Simulation summary

* Hf2ZrC2N (P3m1), +2.4% biaxial strain in the (0001) plane, other dimensions held: SCAN calculated band gap 0.0 eV
* AlGa2As2Sb (P3m1, no. 156): r2SCAN+rVV10 (remark: doubtful: the gap is so narrow that the bands may be crossed or inverted) calculated band gap 0.1 eV
* Ti3Hf (P-6m2, no. 187): DFT-PBEsol calculated band gap 0.0 eV
* PbRu4Si3 (R3, no. 146): RPBE calculated band gap 0.0 eV
* FeBiO3 (R3c, no. 161): DFT-r2SCAN (remark: not the ground state) calculated band gap 0.9 eV
* beta-cristobalite SiO2 (I-42d): HSE06@PBE calculated band gap 7.5 eV [measured: SiO2 (quartz, P3121): band gap = 9.0 eV (approximate)]
* CaLiP (P-62m, no. 189): GW (G0W0@PBE) calculated band gap 2.5 eV
* GaInTl2Se4 (I-42m, no. 121): HSE06@PBE calculated band gap 1.2 eV